## ordered MgS₀.₈Se₀.₂ (I4̄m2, tetragonal)
GGA-PBEsol results
theoretical density: 2.352 g/cm³
average nearest-neighbour interatomic distance: 2.461 Å
cell length a: 4.038 Å
c: 28.47 Å
avg. NN distance at the Mg site (4 neighbors): 2.471 Å

## ordered Sc₀.₅Al₀.₅N (P4/mmm, tetragonal), +1.5% (100) biaxial strain
GGA-PBE results
electron effective mass: 0.25 m0